At the r2SCAN on r2SCAN+rVV10 geometries level, a C atom (in C2H5Zn; bonded to 3 H and C) of the adsorbed product of the step O-H* + ZnEt2 → O-ZnEt* + C2H6 on hydroxylated monoclinic HfO2(-111), with 2.3 terminal OH and 2.3 bridging OH per nm² (coverage 0.76 per nm²) (remark: the product may have lower forms) shows a net Bader charge of the carbon atom in the ground state of 0.04 e, a Bader charge on C in the core-hole state, including the charge of the hole of -1.09 e and a core-hole-induced increase in the adsorbate's Bader electron count (overestimates CT) of 0.13.
According to r2SCAN+rVV10, rutile TiO2 with 1 Al for Ti and 1 interstitial H in 8 formula units (lowest arrangement found, (101) film clamped to the lattice of SnO2, space group P1) (remark: not checked against measurements; for one orientation of the dopants) has an average length of the bonds to aluminum of 1.932 angstrom, a smallest nearest-neighbor distance around Al of 1.879 angstrom, a CN_eff(Al) of 5.8, a Δr_max(Al) from the ideal site of 0.03 angstrom, an average length of the bonds to titanium of 1.941 angstrom and a smallest nearest-neighbor distance around Ti of 1.781 angstrom.
At the PBEsol on r2SCAN geometries level, a knocked-on oxygen atom in SiO₂ (silica) (α-quartz type, 2-fold Si coordination, 180 atoms per supercell, 0 K, a single 39.1 eV knock-on event about 3° off [112̄0], at 22° to the vector to a bonded atom, aimed 0.3 Å wide of the O atom 4.9 Å downrange) (remark: not checked against measurements) shows a highest potential energy of any trajectory frame, referenced to the ideal crystal of 25.69 eV.
At the RPBE-D3//r2SCAN+rVV10 level, adsorption system of MoOCl₄ on hydroxylated ZrO₂(1̄11) (monoclinic phase), 4.5 bridging OH nm^-2 (non-dissociative adsorption, θ = 0.75 nm⁻²) (remark: not checked against measurements; a bond of the surface opens) shows a binding energy to the surface (negative if bound) of -1.80 eV.